DFT results

r2SCAN on r2SCAN+rVV10 geometries predicts that an O atom (bonded to O and Si of the surface) of adsorbed atomic O on α-cristobalite SiO2(101) with 4.9 Si-H per nm² (coverage 0.61 per nm²) (remark: at best metastable, as a reacted form is lower; a bond of the surface opens) has a Bader charge on O in the ground state of -0.82 e. r2SCAN on r2SCAN+rVV10 geometries predicts that a surface O atom (bonded to H and Ga, and to Hf of the adsorbate; donating an H bond to O; 1.4 Å below the adsorbate-free surface's top heavy atom) beside the adsorbed product of the step O-Hf(NMe2)3* + H2O → O-Hf(NMe2)2(OH)* + HNMe2 (earlier: Hf(NMe2)4 binds at O-H and loses NMe2 as HNMe2) on a-InGaZnO$_4$ functionalized with OH at 6.9 groups/nm² (surface coverage 0.86 nm⁻²) (remark: one small patch, and a learned potential made the glass; the surface is metastable, as it has a lower form; the product may have lower forms) has a Bader charge on O in the ground state of -1.37 e and a Q$_{Bader}$ of O (final state, incl. core-hole charge) of -0.90 e.